First-principles data

Calculations on interstitial H in zinc-blende AlP (space group F-43m) (charge -1) with HSE06 (partly with r2SCAN force constants) + T-matrix (remark: not checked against measurements; the defect's scattering is probably a little low; a charged defect's resonance can depend on the cell's size; rough, as an atom is too loosely held to be harmonic) yield a lowest-lying phonon scattering resonance frequency, phase-shift derived, sharp or broad of 1.6 THz. With HSE06 (partly with r2SCAN force constants) + T-matrix, we obtain for a Ni dopant on a C site in 4H-carborundum (space group No. 186) (4H, C k site, +2 charge state, off-center Ni, resembling a vacancy–interstitial pair) (remark: not checked against measurements; the defect's scattering is probably a little low; a charged defect's resonance can depend on the cell's size; from a small supercell, whose images affect the defect strongly) a lowest-lying phonon scattering resonance frequency, phase-shift derived, sharp or broad of 3.5 THz. With HSE06 (partly with r2SCAN force constants) + T-matrix, we obtain for Sn on Al's site in wurtzite AlN (space group P63mc) (charge -1) (remark: not checked against measurements; the defect's scattering is probably a little low; a charged defect's resonance can depend on the cell's size) a lowest-lying phonon scattering resonance frequency, phase-shift derived, sharp or broad of 2.4 THz. Calculations on interstitial Ni in BN (space group F-43m) (neutral) with r2SCAN + T-matrix (remark: not checked against measurements; rough, as a distortion around the defect is nearly unstable) yield a lowest-lying phonon scattering resonance frequency, phase-shift derived, sharp or broad of 2.8 THz. With r2SCAN + T-matrix, we obtain for a F dopant on an O site in magnesium monoxide (charge state +1) (remark: not checked against measurements; the defect's scattering is probably a little low; a charged defect's resonance can depend on the cell's size) a lowest-lying phonon scattering resonance frequency, phase-shift derived, sharp or broad of 8.1 THz. With r2SCAN + T-matrix, we obtain for an interstitial Ta atom in zinc-blende boron monophosphide (charge state +1) (remark: not checked against measurements) a lowest-lying phonon scattering resonance frequency, phase-shift derived, sharp or broad of 3.5 THz. Calculations on a Sb dopant on an Al site in α-aluminum(III) oxide (zero net charge) with PBEsol (partly with r2SCAN force constants) + T-matrix (remark: not checked against measurements) yield a lowest-lying phonon scattering resonance frequency, phase-shift derived, sharp or broad of 3.6 THz. Calculations on a Ru dopant on a Ga site in gallium mononitride (charge state +1) with r2SCAN + T-matrix (remark: not checked against measurements; the defect's scattering is probably a little low; a charged defect's resonance can depend on the cell's size) yield a lowest-lying phonon scattering resonance frequency, phase-shift derived, sharp or broad of 3.3 THz. Calculations on substitutional Mg in cubic diamond (carbon) (+1 charge state with 3 unpaired e⁻) with HSE06 (partly with r2SCAN force constants) + T-matrix (remark: not checked against measurements; leaves out scattering by the defect's spin or reorientation; from a small supercell, whose images affect the defect strongly) yield a lowest-lying phonon scattering resonance frequency, phase-shift derived, sharp or broad of 5.9 THz.